Simulation summary

interstitial F near the interface of amorphous Al2O3 on amorphous InGaZn4O7, 0.3 Å into the amorphous Al2O3 from interface 1, bonded to 2 Al at charge +3, bonded to 1 Al + 1 Zn at charge -1 / TASK (remark: one site in one model; one charge is only metastable; the glass itself may hold the carrier; the same calculation in HSE06 missed its lab check) / (0/-1) charge transition level above the VBM of amorphous InGaZn₄O₇ -0.01 eV
O_i point defect near the interface of a-HfO₂ on a-InGaZn₄O₇, z = 4.0 Å into a-InGaZn₄O₇ (z = 0 at interface 2), nearest bonded atoms 1 O at q = +2 and 4 Zn at q = -2 / HISS (remark: one site in one model; a metastable level in HSE06; the same calculation in HSE06 missed its lab check) / (-1/-2) charge transition level above the VBM of amorphous InGaZn₄O₇ 1.91 eV